Computed values

Q: What does DFT-PBEsol give for SnSi3 in P3m1?
A: The elastic constant C44 is 35.41 GPa, the Poisson's ratio ν_H in the Hill approximation is 0.264, the polycrystalline longitudinal sound velocity is 5.950 km/s, the aggregate shear-wave velocity V_S is 3.369 km/s and the θ_D from the mean sound velocity is 390.9 K.

Q: What does PET-OMat-S (machine-learned potential) give for Ga2Al3P4As in R3m?
A: The elastic constant C44 is 41.39 GPa.

Q: What does MACE-MPA-0 (machine-learned potential) give for rhombohedral B2Al2AsPSb2 in R3m?
A: The elastic constant C44 is 33.16 GPa and the Γ-point frequency of the computational cell's topmost phonon branch is 444.0 cm⁻¹.

Task: estimate the SevenNet-l3i5 (machine-learned potential) result for rhombohedral InAlO3 in R3c.
Answer: elastic constant C44 83.16 GPa, Poisson's ratio ν_H in the Hill approximation 0.268, polycrystalline longitudinal sound velocity 6.969 km/s, aggregate shear-wave velocity V_S 3.925 km/s and θ_D from the mean sound velocity 592.5 K